## Mo3Si [Pm-3n], silicon self-interstitial
r2SCAN + dilute-defect thermodynamics results
remark: not checked against measurements; a host atom left its site as it relaxed
E_f,eff (low T, stoichiometric composition): 6.66 eV

## Ir(cod) adsorbed on Al/Ir-terminated IrAl(110), cod: 1,5-cyclooctadiene
rev-vdW-DF2 results
net QTAIM charge on the adsorbate: -0.63 e
ΔΦ_ads at an area of 1.02 nm² per adsorbate: -0.94 eV
highest-frequency harmonic mode of the adsorbate: 3039 cm⁻¹

## bare Ru(0001), reaction C4H9S* → C4H8 + SH* at a full inhibitor layer of butanethiol (bound by BuSH → C4H9S* + ½ H2; 5.7 per nm²), 1.57 nm² cell
transition-state theory on optB88-vdW//r2SCAN+rVV10 results
remark: r2SCAN+rVV10 missed its lab check on layers' densities and losses; a lower path may exist; the product isn't quite the equation's; with estimated vibrations
decadic logarithm of the reverse reaction rate constant, k in s⁻¹, at 250 °C: 3.5

## amorphous InZnO_x (In/Zn = 1/1), O atom (bonded to 2 In and 2 Zn; 2.70 Å from the defect) (the higher in coupling of 2 such) at an O vacancy holding one H (charge -1; as H on metal; the missing O was bonded to 3 In and 1 Zn; nearest metals In at 1.7 Å, In at 2.3 Å, In at 2.5 Å, In at 2.5 Å and Zn at 3.5 Å)
r²SCAN results
remark: such values missed their lab check; a learned potential made the glass; it may ionize in a larger cell; metals trap two of the electrons, and in HSE06 such forms are almost never as stable as charge +1
oxygen-17 quadrupolar coupling C_Q: -1.66 MHz
quadrupolar asymmetry: 0.58

## single Ru atom adsorbed on Cu(111) at a biaxial strain of −3%
RPBE results
remark: not checked against measurements
hopping barrier along the easiest diffusion direction: 0.036 eV

## gas-phase dissociative ionization e⁻ + Se(NH2)(OiPr) → Se(NH2) + OiPr⁺ (rearranged) + 2 e⁻
ωB97M-V//ωB97X-D3(BJ) results
remark: not checked against measurements
minimum energy thermochemically required for the reaction at 0 K: 7.81 eV

## SiH3Cl adsorbed at the (011) face of PtSi with Si termination (axis convention b < a < c)
detailed balance with unit sticking on r2SCAN+rVV10//rev-vdW-DF2 results
remark: the same calculation in rev-vdW-DF2 missed its lab check on binding energies
log10 of the desorption rate constant in s⁻¹ at 200 °C: 11.7
log10 of the desorption rate constant in s⁻¹ at 300 °C: 12.2
log10 of the desorption rate constant in s⁻¹ at 400 °C: 12.5

## gas-phase dissociative ionization e⁻ + RhCp(CO)(NCMe) → RhCp(CO)⁺ + MeCN + 2 e⁻, NCMe: acetonitrile
ωB97M-V//ωB97X-D3(BJ) results
remark: not checked against measurements
minimum energy thermochemically required for the reaction at 0 K: 7.99 eV

## the gas-phase dissociation SH(OMe) → S(OMe) + H
r2SCAN-D4//ωB97X-D3(BJ) results
remark: not checked against measurements
0 K bond dissociation energy: 3.14 eV

## electron-attachment-induced cleavage of vapor-phase VOBr3 into neutral VOBr2 and the atomic bromine anion
B2GP-PLYP-D3(BJ)//ωB97X-D3(BJ) results
remark: not checked against measurements
minimum energy thermochemically required for the reaction at 0 K: 0.15 eV

## CH* on Ni-terminated δ-Ni2Si(100) (b < a < c), 1.05 nm² cell
rev-vdW-DF2 results
remark: the surface itself rearranges; at best metastable in rev-vdW-DF2
work function at a coverage of 9.6 per nm²: 4.07 eV
mean Bader partial charge summed over each adsorbate, at 9.6 adsorbates per square nanometer: -1.03 e

## bare C54 TiSi2(001) surface, reaction BuPO3H2 → C4H10O3P* + H* (by C-H scission; BuPO3H2 = butylphosphonic acid), 1.57 nm² cell
rev-vdW-DF2//r2SCAN+rVV10 results
remark: not checked against measurements; other bonds change too; the slab has a lower form
ΔE_rxn (separated reactants → adsorbed products): -1.26 eV

## H-terminated Si0.75Ge0.25(001)-(2×1) apart from the reaction site, pseudomorphically strained to Si (−1.0%), reaction SiH2Cl2(g) → SiH2Cl* + Cl* (dissociative adsorption) at the two atoms of one dimer (bare Si and bare Si), 2.36 nm² cell
transition-state theory on RPBE//r2SCAN+rVV10 results
remark: r2SCAN+rVV10 missed its lab check on barriers; one random arrangement of the alloy
log10 of the number of barrier crossings per second per free site from the gas at 1 Torr, 400 °C: -1.1
log10 of the number of barrier crossings per second per free site from the gas at 1 Torr, 600 °C: -0.5
log10 of the number of barrier crossings per second per free site from the gas at 1 Torr, 800 °C: -0.1
log10 of the number of barrier crossings per second per free site from the gas at 1 Torr, 1000 °C: 0.2

## F segregated to the coincidence interface between Mo(110) and Ti(0001), one solute atom per 1.05 nm², matched at 15:14 surface cells, rotated by 0.4°, Ti strained by 1.4% and -0.6%
r²SCAN results
remark: not checked against measurements; an idealized interface, with no sites tried inside the Ti; the partner has distorted; a lower, rearranged form isn't counted
min E_seg vs. substitutional solute in bulk Mo (E_seg < 0: segregation favored): -4.94 eV

## monoclinic HfO2(001) after amination to coverages of 3.8 nm⁻² bridging NH2 and 3.8 nm⁻² bridging OH, reaction N-H* + SiMe3(NMe2) → N-SiMe3* + HNMe2 (SiMe3(NMe2) = (dimethylamino)trimethylsilane), 1.06 nm² cell, gas at 10 Pa
transition-state theory on ωB97M-V//r2SCAN+rVV10 results
remark: not checked against measurements; the slab has a lower form
Arrhenius activation energy for product desorption into the gas phase at 250 °C: 0.32 eV
log10(k_des/s⁻¹) of the gaseous product at 250 °C: 12.6

## oxygen vacancy near the a-HfO2/a-Al2O3 interface, 5.0 Å into the amorphous Al2O3 from interface 1, total charge 0, reaction: the O vacancy + H2 → 2 H on its cations
HISS results
remark: one path at one site in one model; may include a change elsewhere in the stack; not checked against measurements
energy of the reaction-path starting point relative to the neutral site and H2 at infinite separation: 2.85 eV
saddle-point energy relative to the neutral site and H2 at infinite separation: 3.16 eV
FS energy referenced to the separated reactants, neutral site and gas-phase H2: -0.50 eV